* Cu₂HfP₂(0001) (space group No. 164), 12.2 Å film: LDA computed band gap Eg 0.00 eV
* Pb₆S₅Se(100) (space group No. 12), 19.2 Å film: HSE06 computed band gap Eg 0.85 eV
* InGaSe₂ (space group No. 186), two-dimensional crystal, 4 layers: optB86b-vdW computed band gap Eg 0.59 eV
* hexagonal Y₂O₂S(112̄0) (space group No. 164), 3.8 Å film: PBE computed band gap Eg 2.69 eV [lab value: bulk Y2O2S (P-3m1): band gap 4.7 eV]
* Sn3SiS8 (space group C2): PBE computed band gap Eg 1.61 eV
* Sr₂FeH₆ (space group No. 225): TPSS computed band gap Eg 1.54 eV
* PbGeSSe(010) (space group No. 31), 11.5 Å film: PBE computed band gap Eg 0.94 eV
* SnS(010) (space group No. 62), 4.0 Å film: HSE06@PBE computed band gap Eg 1.82 eV [lab value: bulk SnS (Pnma): band gap 1.07 eV]
* InNbO₄(001) (space group No. 13), 7.8 Å film: HSE06@PBE computed band gap Eg 4.28 eV
* Pb₅S₄Te(010) (space group No. 12), 8.6 Å film: r2SCAN computed band gap Eg 1.57 eV
* YFe₃ (space group No. 166): LAK computed band gap Eg 0.00 eV
* anti-CdCl2-type Cs2O (space group R-3m), (11-20) surface, 4.1 Å film: HSE06@PBE computed band gap Eg 1.98 eV [lab value: Cs2O (R-3m): band gap 2.0 eV (n-type)]
* Sc4InGa3N8 (space group P2/m): r2SCAN0 computed band gap Eg 2.86 eV
* Sb4Se3Te3 (space group C2/m), (010) surface, 4.1 Å film: PBEsol+D3 computed band gap Eg 1.50 eV [lab value: bulk Sb2Se1.5Te1.5 (alloy): optical gap 0.09 eV (optical properties)]
* PdTe, (112̄0)-oriented slab, about 10 Å thick, with Ca for the outermost Pd: HSE06 computed band gap Eg 0.00 eV
* AlWRu (space group No. 156): r2SCAN computed band gap Eg 0.00 eV
* Bi₄Se₃SCl₄ (space group No. 6): PBE+D3(BJ) computed band gap Eg 1.69 eV
* ScInSe₃ (space group No. 156), two-dimensional crystal, 2 layers: rev-vdW-DF2 computed band gap Eg 0.00 eV
* beta-Si₃N₄: HSE06@PBE computed band gap Eg 5.84 eV [lab value: Si3N4 (amorphous): band gap 5.0 eV (298 K)]
* S (space group Cmmm), (001) surface, 15.5 Å film: PBE+D3(BJ) computed band gap Eg 0.00 eV [lab value: bulk S (Fddd): band gap 2.65 eV (direct)]
* chalcopyrite MgGeAs₂: PBE0 computed band gap Eg 2.17 eV
* zinc blende ScN (space group No. 216): r2SCANh computed band gap Eg 3.54 eV [lab value: ScN (Fm-3m): band gap 0.9 eV]
* Ga₂Al₄P₂Sb₃As (space group No. 1): PBEsol computed band gap Eg 0.86 eV
* RuWO5 (space group Amm2): PBEsol computed band gap Eg 0.00 eV